Simulation summary

silicon (100)-(2×1) with a single hydrogen on each dimer atom, after adsorbing 3.4 HF per square nanometre, simulation cell with a 1.18 nm² cross-section parallel to the surface
functional: r²SCAN+rVV10
remark: a rebuilt layer, which a real surface needn't reach; this method missed its lab check on level shifts
shift of the vacuum level from the unmodified surface, relative to the potential deep in the slab: 0.62 eV

hydroxylated rutile SnO2(110), with 4.7 terminal OH and 4.7 bridging OH per nm², after adsorbing 3.1 HCl per nm², simulation cell with a 1.29 nm² cross-section parallel to the surface
functional: HSE06//r²SCAN+rVV10
remark: sensitive to the slab's thickness
shift of the vacuum level from the unmodified surface, relative to the potential deep in the slab: 0.50 eV

rearranged form of fluorinated β-Ga2O3(010), with terminal F and bridging F, after replacing 1.5 O per nm² by 2 F each, simulation cell with a 1.37 nm² cross-section parallel to the surface
functional: rev-vdW-DF2//r²SCAN+rVV10
shift of the vacuum level from the unmodified surface, relative to the potential deep in the slab: -0.24 eV

AlN(10-10), with one NH2 on each top Al and one H on each top N, after replacing 1.1 NH2 per nm² by Cl, simulation cell with a 0.93 nm² cross-section parallel to the surface
functional: RPBE//r²SCAN+rVV10
shift of the vacuum level from the unmodified surface, relative to the potential deep in the slab: 0.44 eV

reconstruction of the F-bearing fluorinated (-111) facet of m-HfO2, with 2.3 O removed per nm² and 2 F put in place of each, simulation cell with a 1.31 nm² cross-section parallel to the surface
functional: RPBE//r²SCAN+rVV10
remark: a rebuilt layer, which a real surface needn't reach
shift of the vacuum level from the unmodified surface, relative to the potential deep in the slab: -0.84 eV

H/Si0.5Ge0.5(100)-(2×1) (one H per dimer atom) + 3.3 O(ads) per nm², simulation cell with a 1.23 nm² cross-section parallel to the surface
functional: r²SCAN+rVV10
remark: a rebuilt layer, which a real surface needn't reach; one random arrangement of the alloy; this method missed its lab check on level shifts
shift of the vacuum level from the unmodified surface, relative to the potential deep in the slab: 0.06 eV

single-layer MoS2 with 11.5 adsorbed Cl atoms per nm², simulation cell with a 1.40 nm² cross-section parallel to the surface
functional: r²SCAN+rVV10
remark: a rebuilt layer, which a real surface needn't reach
shift of the vacuum level from the unmodified surface, relative to the potential deep in the slab: 0.99 eV

initially clean amorphous Al2O3 after adsorption of 2.7 HF/nm², simulation cell with a 1.11 nm² cross-section parallel to the surface
functional: r²SCAN+rVV10
remark: a rebuilt layer, which a real surface needn't reach; one patch of a glass that a learned potential made
shift of the vacuum level from the unmodified surface, relative to the potential deep in the slab: 0.63 eV

initially bare InP(110), after adsorbing 8.2 HF per nm², 1.47 nm² cell
functional: r²SCAN+rVV10
remark: a rebuilt layer, which a real surface needn't reach; this method missed its lab check on level shifts
shift of the vacuum level from the unmodified surface, relative to the potential deep in the slab: 0.28 eV

β-Si3N4(0001) with 6.0 F and 6.0 NH per nm², after replacing 2.7 N per nm² by 3 F each, 1.50 nm² cell
functional: RPBE//r²SCAN+rVV10
remark: a rebuilt layer, which a real surface needn't reach; this coverage is unstable against its neighbours, or a lower structure was missed
shift of the vacuum level from the unmodified surface, relative to the potential deep in the slab: 0.73 eV

bixbyite-type In2O3(111) with 5.1 HBr per nm² adsorbed on the clean surface, simulation cell with a 1.78 nm² cross-section parallel to the surface
functional: r²SCAN+rVV10
remark: a rebuilt layer, which a real surface needn't reach
shift of the vacuum level from the unmodified surface, relative to the potential deep in the slab: 1.18 eV

rearranged hydroxylated hexagonal La2O3(0001) surface with OH groups, after substitution of Cl for 5.0 OH per nm², simulation cell with a 1.20 nm² cross-section parallel to the surface
functional: HSE06//r²SCAN+rVV10
remark: a rebuilt layer, which a real surface needn't reach
shift of the vacuum level from the unmodified surface, relative to the potential deep in the slab: 2.16 eV